PBEsol on r2SCAN geometries gives an interstitial silver impurity in amorphous hydrogenated silicon-rich nitride (SiN:H, 13% H) (total charge -1, E$_{F}$ halfway between the band edges, sample mean over cells with the metal at each cell's lowest-energy site) (remark: not checked against measurements; the glass is a bond-switching model) a dissolution energy relative to bulk Ag of 1.57 eV and a solution energy referenced to the isolated Ag atom of -1.52 eV. PBEsol on HSE06 geometries gives Pt at an interstitial site in gallium mononitride (charge state +1, total spin 1/2, approximate point group C1) a total spin population on the Ga atoms of 0.04 electrons, a total spin population on the N atoms of 0.67 electrons and a total spin population on the Pt atoms of 0.30 electrons. ωB97M(2) with measured sublimation enthalpies predicts that the reaction Ru(acac)2(CO)2(g) + 2 SiH4(g) → Ru(s) + 2 SiH3OC(CH3)(CHC(CH3)(O))(g) + CHCOH(g) + 1/2 O2(g) (acac: acetylacetonate) (remark: the same calculation in ωB97M-V missed its lab check) has an enthalpy of reaction at 298 K of 4.13 eV. r2SCAN meta-GGA gives Rh migration by the vacancy mechanism in RhAl [Pm-3m] (self-diffusion) (remark: not checked against measurements; activation energies built on it missed their lab check) an E$_{m}$ (3D) of 3.57 eV. PW6B95-D3(BJ)//ωB97X-D3(BJ) gives the reactant complex of the gas-phase protolysis Ru(Me-amd)2(CO)2 + H2O2 → Ru(Me-amd)(OOH)(CO)2 + HMe-amd (singlet; HMe-amd: N,N'-dimethylacetamidine, Me-amd: N,N'-dimethylacetamidinate) (remark: not checked against measurements) a H − H(separated reactants) at 298 K of -30.7 kJ/mol. r2SCAN+rVV10 on rev-vdW-DF2 geometries gives an ordered monolayer of the silanetriol C12H28O3Si (O-H* + R-Si(OH)3 → O-Si(OH)2R* + H2O, R = dodecyl) on hydroxylated monoclinic ZrO$_{2}$($\bar{1}$11) surface carrying 4.5 bridging OH per nm² (2.25 molecules per square nanometre, with 1 in the computational cell) (remark: this kind of calculation missed its lab check; such changes were mostly too negative; the silanes aren't cross-linked; protons moved, so the layer isn't quite the equation's product; includes a rearrangement of the surface) a surface-dipole contribution to the work function change on coating (vacuum-level step, no band bending) of -0.60 eV. binary-encounter-Bethe (BEB) theory on G0W0 levels//ωB97X-D3(BJ) predicts that gaseous RhCp(CO)(NCMe) (name: (acetonitrile)(carbonyl)(cyclopentadienyl)rhodium) (remark: not checked against measurements) has a total electron-impact ionization cross section at 50 eV of 29.1 Å², a total electron-impact ionization cross section at 70 eV of 30.6 Å², a total electron-impact ionization cross section at 100 eV of 29.9 Å², a total electron-impact ionization cross section at 200 eV of 23.9 Å², a total electron-impact ionization cross section at 500 eV of 14.2 Å² and a total electron-impact ionization cross section at 1000 eV of 8.63 Å². HSE06 (relaxed in HSE06) gives Cl occupying the oxygen site in amorphous 1:1:2 In-Ga-Zn oxide (Fermi level at E$_{c}$, μ referenced to ½E[Cl$_{2}$] and ½E[O$_{2}$]) (remark: a learned potential made the glass; not checked against measurements) a standard deviation of the formation energy over sites, charge state +1 of 0.49 eV.